* short-circuited Pt(111)/ZrO2(111)/Pt(111) capacitor with the film in the ferroelectric Pca2_1 phase, single-domain slab with 6 cation planes, fcc platinum strained to fit it, atomically abrupt interfaces, polarization measured from the cubic fluorite structure: r²SCAN+rVV10 (remark: not checked against measurements) out-of-plane zero-field polarization of the structure at the film center, relative to cubic fluorite 30.7 μC/cm2, electric flux density at the center of the film 30.4 μC/cm2, mid-film strain along the film normal, referenced to bulk with identical in-plane lattice constants 0.0 %, mean bulk cation–anion polar displacement along the out-of-plane direction 0.17 Å
* a shorted capacitor of wurtzite AlN (0001) between SrO-ended SrIrO3(001) electrodes, 8 cation planes thick, cubic perovskite SrIrO3 strained to fit the film, abrupt single-domain model: r²SCAN+rVV10 (remark: not checked against measurements; an electrode reconstructed; carriers spilled into the film in r2SCAN+rVV10, so barriers and fields reflect a pinned band edge, not the interface) out-of-plane polarization Pz of the film's central structure, evaluated at zero field with the nonpolar layered hexagonal phase as the reference 125.6 μC/cm2, electric flux density at the center of the film 118.3 μC/cm2